DFT results

Formula, Symmetry, Theory, Density [g cm⁻³], E_compound − E_competing phases [meV per atom], Cohesive energy [eV/atom]
MoAsSe2, "P3, #143", r2SCAN+rVV10, 5.95, 35, 4.15